First-principles data

[LDA] hexagonal Ag₃Sn in P6₃/mmc: density of states within about 0.4 eV of the Fermi energy = 0.272 states/eV per atom
[LDA] orthorhombic CaAu₅Ge₂ in Immm: density of states within about 0.4 eV of the Fermi energy = 0.337 states/eV per atom